When cubic TiNb₃ [Fm3̄m, cubic] (constrained to the TiW₃ lattice) is calculated with r²SCAN, the mean nearest-neighbor separation is 2.740 Å and the average distance from the Nb site to its 8 nearest neighbors is 2.740 Å.